Formula & Case & Functional & Remark & Result \\
\hline
clean (0001) facet of Ru & reaction HfCp(NMe2)3 → C11H22HfN3* + H* (by C-H scission; HfCp(NMe2)3 = (cyclopentadienyl)tris(dimethylamido)hafnium) at a full inhibitor layer of diethyl sulfide (bound by Et2S → C2H5S* + C2H5*; 2.5 per nm²), 10 Pa gas pressure, 1.57 nm² cell & transition-state theory on rev-vdW-DF2//r2SCAN+rVV10 & not checked against measurements; an unconfirmed saddle; the inhibitors move aside, over an unknown barrier; with estimated vibrations & Arrhenius activation energy at 250 °C, relative to the adsorbed state 1.10 eV; log k (base 10, k in s⁻¹) for the surface reaction from the adsorbed state at 250 °C -2.2; log10(k$_{rev}$/s⁻¹) at 250 °C 11.3; log10 γ (γ = reaction probability per collision) at 250 °C -15.0 \\
amorphous SiO$_{2}$ film surface with an areal OH density of 4.1/nm² & reaction O-H* + InCp → O-In* + CpH (InCp = (cyclopentadienyl)indium), 10 Pa gas pressure, 1.45 nm² cell & transition-state theory on rev-vdW-DF2//r2SCAN+rVV10 & this method missed its lab check on sticking probabilities; one patch of a glass that a learned potential made; the adsorbed and transition states count from slightly different forms of the surface; the slab has a lower form & Arrhenius activation energy at 250 °C, relative to the adsorbed state 0.69 eV; log k (base 10, k in s⁻¹) for the surface reaction from the adsorbed state at 250 °C 6.3 \\
hydroxylated m-ZrO$_{2}$($\bar{1}$11) surface (4.5 bridging OH/nm²) & reaction O-H* + Zr(NMe2)4 → O-Zr(NMe2)3* + HNMe2 (Zr(NMe2)4 = tetrakis(dimethylamido)zirconium), 10 Pa gas pressure, 1.33 nm² cell & transition-state theory on optB88-vdW//r2SCAN+rVV10 & r2SCAN+rVV10 missed its lab check on sticking probabilities; a lower path may exist; includes a rearrangement of the surface & Arrhenius activation energy at 250 °C, relative to the adsorbed state 0.42 eV; log k (base 10, k in s⁻¹) for the surface reaction from the adsorbed state at 250 °C 9.3 \\
amorphous Al$_{2}$O$_{3}$ film surface with an areal OH density of 7.2/nm² & reaction [C6H5S]* + MoO2Cl2 → Cl* + [C6H5S]MoO2Cl at a full inhibitor layer of benzenethiol (bound by PhSH + OH* → C6H5S* + H2O; 2.7 per nm²), less one molecule per cell,, 10 Pa gas pressure, 1.11 nm² cell & transition-state theory on optB88-vdW//r2SCAN+rVV10 & not checked against measurements; from a constrained structure, not a true saddle; one patch of a glass that a learned potential made; the slab has a lower form; the true top may be higher; with estimated vibrations & Arrhenius activation energy at 400 °C, relative to the adsorbed state 0.76 eV; log k (base 10, k in s⁻¹) for the surface reaction from the adsorbed state at 400 °C 7.5; log10(k$_{rev}$/s⁻¹) at 400 °C 10.0; log10 γ (γ = reaction probability per collision) at 400 °C -0.4 \\
clean (110) facet of W & reaction C6H6 → C6H5* + H* (by C-H scission), 10 Pa gas pressure, 1.13 nm² cell & transition-state theory on r2SCAN+rVV10 & this method missed its lab check on sticking probabilities & Arrhenius activation energy at 250 °C, relative to the adsorbed state 0.79 eV; log₁₀ of the Arrhenius prefactor for the surface reaction starting from the adsorbed state, in s⁻¹, at 250 °C 13.5; log k (base 10, k in s⁻¹) for the surface reaction from the adsorbed state at 250 °C 5.9; log10(k$_{rev}$/s⁻¹) at 250 °C 3.6; log10 γ (γ = reaction probability per collision) at 250 °C 0.0 \\
bare TiN(100) & reaction BuCHCH2 → C6H11* + H* (by C-H scission, on the surface's metal atoms; BuCHCH2 = 1-hexene), 1.16 nm² cell, gas at 10 Pa & transition-state theory on rev-vdW-DF2//r2SCAN+rVV10 & this method missed its lab check on sticking probabilities; crowded by its periodic images & Arrhenius activation energy at 250 °C, relative to the adsorbed state 1.20 eV; log k (base 10, k in s⁻¹) for the surface reaction from the adsorbed state at 250 °C 1.2 \\
amorphous HfO$_{2}$ film surface with an areal OH density of 6.7/nm² & reaction O-H* + Si(nPr)(OMe)3 → O-Si(nPr)(OMe)2* + MeOH (Si(nPr)(OMe)3 = trimethoxy(propyl)silane), 10 Pa gas pressure, 1.19 nm² cell & transition-state theory on ωB97M-V//r2SCAN+rVV10 & r2SCAN+rVV10 missed its lab check on sticking probabilities; one patch of a glass that a learned potential made & Arrhenius activation energy at 250 °C, relative to the adsorbed state 0.88 eV; log k (base 10, k in s⁻¹) for the surface reaction from the adsorbed state at 250 °C 2.4; log10 γ (γ = reaction probability per collision) at 250 °C -3.3 \\
clean (111) facet of Cu & reaction RuCp2 → C10H9Ru* + H* (by C-H scission; RuCp2 = bis(cyclopentadienyl)ruthenium) at a full inhibitor layer of butanethiol (bound by BuSH → C4H9S* + ½ H2; 6.1 per nm²), less one molecule per cell,, 10 Pa gas pressure, 1.48 nm² cell & transition-state theory on r2SCAN+rVV10 & not checked against measurements; with estimated vibrations & Arrhenius activation energy at 250 °C, relative to the adsorbed state 2.10 eV; log₁₀ of the Arrhenius prefactor for the surface reaction starting from the adsorbed state, in s⁻¹, at 250 °C 12.7; log k (base 10, k in s⁻¹) for the surface reaction from the adsorbed state at 250 °C -7.5; log10(k$_{rev}$/s⁻¹) at 250 °C 7.6; log10 γ (γ = reaction probability per collision) at 250 °C -20.1 \\
amorphous Si$_{3}$N$_{4}$ surface with 4.3 NH$_{2}$ nm⁻² and 4.3 NH nm⁻² & reaction [C6H4N3]* + Hf(NMe2)4 → NMe2* + [C6H4N3]Hf(NMe2)3 (Hf(NMe2)4 = tetrakis(dimethylamido)hafnium) at a full inhibitor layer of benzotriazole (bound by benzotriazole + NH2* → C6H4N3* + NH3; 3.4 per nm²), 10 Pa gas pressure, 1.16 nm² cell & transition-state theory on optB88-vdW//r2SCAN+rVV10 & not checked against measurements; from a constrained structure, not a true saddle; its edge-sharing tetrahedra may be unusually reactive; one patch of a glass that a learned potential made; the slab has a lower form; with estimated vibrations & Arrhenius activation energy at 250 °C, relative to the adsorbed state 3.17 eV; log k (base 10, k in s⁻¹) for the surface reaction from the adsorbed state at 250 °C -22.0; log10 γ (γ = reaction probability per collision) at 250 °C -33.1 \\
amorphous Ta$_{2}$O$_{5}$ film surface with an areal OH density of 4.7/nm² & reaction O-H* + MoO2Cl2 → O-MoO2Cl* + HCl at a full inhibitor layer of (dimethylamino)trimethylsilane (bound by SiMe3(NMe2) + H* → SiC3H9* + C2H7N; 3.9 per nm²), less one molecule per cell,, 10 Pa gas pressure, 1.27 nm² cell & transition-state theory on optB88-vdW//r2SCAN+rVV10 & not checked against measurements; one patch of a glass that a learned potential made; the slab has a lower form; with estimated vibrations & Arrhenius activation energy at 400 °C, relative to the adsorbed state 0.86 eV; log k (base 10, k in s⁻¹) for the surface reaction from the adsorbed state at 400 °C 6.8; log10(k$_{rev}$/s⁻¹) at 400 °C 8.9; log10 γ (γ = reaction probability per collision) at 400 °C -4.7 \\
clean (110) facet of Mo & reaction [C5H4N]* + HfCl4 → Cl* + [C5H4N]HfCl3* at a full inhibitor layer of pyridine (bound by pyridine → C5H4N* + ½ H2; 4.6 per nm²), 10 Pa gas pressure, 1.54 nm² cell & transition-state theory on rev-vdW-DF2//r2SCAN+rVV10 & not checked against measurements; with estimated vibrations & Arrhenius activation energy at 250 °C, relative to the adsorbed state 0.84 eV; log k (base 10, k in s⁻¹) for the surface reaction from the adsorbed state at 250 °C 5.0; log10(k$_{rev}$/s⁻¹) at 250 °C 5.2; log10(forward TOF / s⁻¹) at 250 °C, without the back reaction -6.1 \\
hydroxylated wurtzite ZnO(0001), with 5.6 bridging OH per nm² & reaction MoO2Cl2 → MoO2Cl* + Cl*, 1.08 nm² cell, gas at 10 Pa & transition-state theory on rev-vdW-DF2//r2SCAN+rVV10 & this method missed its lab check on sticking probabilities; a higher saddle may lie on the way; a lower path may exist; includes a rearrangement of the surface; other bonds change too; the polar slab has an unscreened field & Arrhenius activation energy at 250 °C, relative to the adsorbed state 0.20 eV; log k (base 10, k in s⁻¹) for the surface reaction from the adsorbed state at 250 °C 10.7; log10(forward TOF / s⁻¹) at 250 °C, without the back reaction 4.2 \\